At the GAM level, ordered Ga₀.₂₅Sc₀.₇₅N in Imm2, orthorhombic shows a formation energy of -0.88 eV per atom.
At the DFT (PBEsol) level, SrAsP₂ in P1̄, triclinic (at the lattice parameters of BaAsP₂) shows a calculated lowest direct band-gap energy E_dir of 0.776 eV.